Simulation summary

harmonic transition-state theory on rev-vdW-DF2 run on Pt(cyclo-C(CH2)CHCHCHCH)(CH3)3* → Pt(CH3)3* + cyclo-C(CH2)CHCHCHCH* on Pt(111) (remark: this method missed its lab check on barriers; an adsorbate's ring lies on the surface, and has nearly left its metal) finished: log10(k_f/s⁻¹) at 200 °C = 12.4, log10(k_f/s⁻¹) at 300 °C = 12.4, log10(k_f/s⁻¹) at 400 °C = 12.5
binary-encounter-Bethe (BEB) theory on G0W0 levels//ωB97X-D3(BJ) run on gaseous C3F6, name: hexafluoropropene (remark: not checked against measurements) finished: electron collisional ionisation rate coefficient in a Maxwellian plasma with kT_e = 2 eV = 5e-17 m³/s, electron collisional ionisation rate coefficient in a Maxwellian plasma with kT_e = 3 eV = 5.8e-16 m³/s, electron collisional ionisation rate coefficient in a Maxwellian plasma with kT_e = 5 eV = 5.8e-15 m³/s, electron collisional ionisation rate coefficient in a Maxwellian plasma with kT_e = 10 eV = 4.5e-14 m³/s
DFT (r2SCAN) run on TiC (Fm-3m), I trapped at a vacancy of Ti, I next to 6 C finished: minimum I-C distance = 2.21 Å, off-centre distance of iodine from the closest ideal titanium site (vacated) = 0.00 Å
DFT (PBEsol) run on fluorite calcium fluoride, diffusion of interstitial N, path: the lowest for long-range travel, charge -1 (remark: not checked against measurements) finished: diffusion energy barrier = 0.55 eV
DD-PBE0 on HSE06 geometries run on zincblende SiGe (F-43m, No. 216), Sn-H pair (Sn_Ge–H_i), an ordered alloy, charge 0, spin 1/2, about C3v symmetry, nucleus: Ge with 4 Si at 2.40 Å, 4.04 Å from the atom with the most spin, mean of 3 alike (remark: this charge is never the stable one; sensitive to the k-mesh; rough, as it's sensitive to the k-mesh; the isotropic part lacks core polarization) finished: isotropic ⁷³Ge hyperfine constant = -2.69 MHz, anisotropic ⁷³Ge hyperfine coupling constant b (A∥ = a + 2b) = -1.44 MHz
ωB97M-V/SMD//B3LYP-D4 run on the aqueous cleavage of the Si-Ge bond of SiF3-Ge(SiH3)3 (a cluster model of SiGe) by water, 3 further explicit waters, in pure water, associative path (remark: this method missed its lab check) finished: ΔG of the reactant complex vs. separated reactants (25 °C) = 19.4 kJ/mol, ΔG at 25 °C from the separated reactants to the first transition state (Si–O bond formation with hydrogen transfer) = 52.0 kJ/mol, Gibbs free energy of the first intermediate (adduct) relative to the separated reactants at 25 °C = 9.1 kJ/mol, G(TS2) − G(separated reactants) for the Si–Ge bond-breaking step at 25 °C = 54.5 kJ/mol, G(INT2) − G(separated reactants) at 25 °C (bond broken, new group on the center) = 41.1 kJ/mol, Gibbs free energy of the product complex relative to the separated reactants at 25 °C = -60.5 kJ/mol
RPBE//r2SCAN+rVV10 run on YF3(010) plus one YF3 unit, reaction Y(CH3)* + F* + Al(CH3)3(g) → Y(CH3)2* + AlF(CH3)2(g) at the added Y atom (originally bonded to 6 F), 1.66 nm² surface cell (remark: not checked against measurements) finished: ΔE_rxn for the ligand-uptake step = 1.12 eV
HSE06 on r2SCAN geometries run on amorphous gallium-zinc oxide (5:1 Ga:Zn), Ga atom (bonded to 4 O at 1.83 to 1.87 Å) (the 3rd highest in coupling of 3 such), quenched sample no. 7, free of defects (remark: such values missed their lab check; a learned potential made the glass) finished: gallium-71 quadrupolar coupling C_Q = -11.7 MHz